Calculated properties

Task: estimate the ωB97M(2)//PBE0-D3(BJ) result for the gas-phase reaction ZnF(OH) → Zn(OH) + F.
Answer: bond dissociation energy at 298 K (as an enthalpy) 510.2 kJ/mol